Simulation summary

With B2GP-PLYP-D3(BJ)//ωB97X-D3(BJ), we obtain for the gas-phase ion-pair dissociation e⁻ + MoO<sub>2</sub>Br<sub>2</sub> → MoOBr<sub>2</sub>⁺ + O⁻ + e⁻ (remark: not checked against measurements) a thermochemical threshold energy at 0 K of 13.75 eV.

With CCSD(T)//ωB97X-D3(BJ), we obtain for the gas-phase dissociative electron attachment e⁻ + Rh(OMe) → Rh + OCH3⁻ (remark: not checked against measurements; a ground state's spin is unsure; an atom's spin-orbit lowering may be too small) a thermochemical threshold energy at 0 K of 1.01 eV.